Simulation summary

We ran r2SCAN meta-GGA on Rb<sub>3</sub>KTl<sub>2</sub>F<sub>6</sub> (C2/m) and found that its E<sub>form</sub> is -2.53 eV per atom.

When Pt<sub>4</sub>Cu<sub>7</sub> (P-1) is calculated with r2SCAN meta-GGA, the E<sub>form</sub> is -0.13 eV per atom.

When Ti<sub>2</sub>CTe (P6<sub>3</sub>/mmc) is calculated with r2SCAN meta-GGA, the E<sub>form</sub> is -0.84 eV per atom.

When MgCoGe<sub>2</sub> (Cmcm) is calculated with r2SCAN meta-GGA, the E<sub>form</sub> is -0.12 eV per atom.

When CsBr<sub>2</sub>F (P4/mmm) is calculated with r2SCAN+rVV10, the E<sub>form</sub> is -1.51 eV per atom.

We ran r2SCAN meta-GGA on MnPF (P-1) and found that its E<sub>form</sub> is -1.46 eV per atom.

We ran r2SCAN+U on CaCrF<sub>6</sub> (R-3) and found that its E<sub>form</sub> is -3.27 eV per atom.

We ran r2SCAN meta-GGA on Ir<sub>2</sub>ZnIn<sub>4</sub> (R-3m) and found that its E<sub>form</sub> is -0.22 eV per atom.

We ran r2SCAN+U on CaPm<sub>3</sub>Mn<sub>4</sub>O<sub>12</sub> (Pm) and found that its E<sub>form</sub> is -2.90 eV per atom.

When Y<sub>5</sub>Cu<sub>2</sub> (C2/c) is calculated with r2SCAN meta-GGA, the E<sub>form</sub> is -0.12 eV per atom.

When RbAgS (P6<sub>3</sub>/mmc) is calculated with r2SCAN+rVV10, the E<sub>form</sub> is -0.78 eV per atom.

We ran r2SCAN meta-GGA on Sc<sub>12</sub>Cu<sub>6</sub>Sn (Im-3) and found that its E<sub>form</sub> is -0.25 eV per atom.

We ran r2SCAN meta-GGA on La<sub>2</sub>RuAgIn (P2<sub>1</sub>/m) and found that its E<sub>form</sub> is -0.40 eV per atom.

We ran r2SCAN meta-GGA on In8Ga6Sn (R-3) and found that its E<sub>form</sub> is 0.07 eV per atom.

We ran r2SCAN+U on TlCdUCl<sub>6</sub> (P-31c) and found that its E<sub>form</sub> is -1.71 eV per atom.

We ran r2SCAN meta-GGA on MnZrS3 (P21/m) and found that its E<sub>form</sub> is -1.46 eV per atom.

When FeZn (I4/mmm) is calculated with r2SCAN meta-GGA, the E<sub>form</sub> is 0.00 eV per atom.

We ran r2SCAN meta-GGA on Sc2ZnGe2 (P4/mbm) and found that its E<sub>form</sub> is -0.71 eV per atom.

We ran r2SCAN meta-GGA on Fe<sub>7</sub>Al (Fm-3m) and found that its E<sub>form</sub> is -0.02 eV per atom.

When Zr<sub>2</sub>ZnGa (P2<sub>1</sub>/m) is calculated with r2SCAN meta-GGA, the E<sub>form</sub> is -0.48 eV per atom.

When MnCo (Imma) is calculated with r2SCAN meta-GGA, the E<sub>form</sub> is -0.10 eV per atom.

We ran r2SCAN meta-GGA on Sr4AgN (P2_1/c) and found that its E<sub>form</sub> is -0.33 eV per atom.

When SrAg<sub>3</sub>F<sub>6</sub> (Cmmm) is calculated with r2SCAN meta-GGA, the E<sub>form</sub> is -2.09 eV per atom.

When NbNiZn<sub>2</sub> (P4/mmm) is calculated with r2SCAN meta-GGA, the E<sub>form</sub> is -0.15 eV per atom.

We ran r2SCAN meta-GGA on Ti<sub>3</sub>NSe (Cmcm) and found that its E<sub>form</sub> is -1.34 eV per atom.

When Pd<sub>3</sub>Se (Cmcm) is calculated with r2SCAN meta-GGA, the E<sub>form</sub> is -0.19 eV per atom.

We ran r2SCAN meta-GGA on BaMg2InSi (I4mm) and found that its E<sub>form</sub> is -0.40 eV per atom.

We ran r2SCAN meta-GGA on Rb<sub>2</sub>PaUO<sub>6</sub> (P4/mmm) and found that its E<sub>form</sub> is -3.27 eV per atom.

We ran r2SCAN meta-GGA on ScFe<sub>2</sub>BP (I4mm) and found that its E<sub>form</sub> is -0.68 eV per atom.

When USn3 (Pm-3m) is calculated with r2SCAN meta-GGA, the E<sub>form</sub> is -0.25 eV per atom. In the lab, it shows a formation enthalpy of -96.6 kJ/mol (298 K).

When Pd<sub>2</sub>AgZn<sub>9</sub> (P4/mmm) is calculated with r2SCAN meta-GGA, the E<sub>form</sub> is -0.24 eV per atom.

When K<sub>2</sub>LaInI<sub>6</sub> (R3) is calculated with r2SCAN+rVV10, the E<sub>form</sub> is -1.43 eV per atom.